Compound	Case	Theory	Remark	Activation barrier (from the adsorbed state) [eV]	Transition-state energy (relative to the separated reactants) [eV]	Reaction energy (from the separated reactants to the adsorbed products) [eV]	Reaction energy (from the separated reactants to the separated products) [eV]	Desorption energy of the gaseous product [eV]
methylated amorphous SiO2 (a model of SiOCH), with 2.8 Si-CH3 and 1.4 OH per nm²	reaction C2F3O2* + H2 → CF3COOH + H* at a full inhibitor layer of CF3COOH (bound by CF3COOH + OH* → C2O2F3* + H2O; 0.7 per nm²), 1.45 nm² cell	optB88-vdW//r2SCAN+rVV10	r2SCAN+rVV10 missed its lab check on layers' densities and losses; one patch of a glass that a learned potential made; the slab may have a lower form	1.88	1.73	0.66	1.11	0.44